DFT results

## Sc₄O₄IBr₃ [#8]
r2SCAN+D3(BJ)-ATM results
remark: doubtful: the cell and its end members may not have kept one structure
ScOI–ScOBr mixing energy (C2/m endmembers as reference): 8.574 meV per atom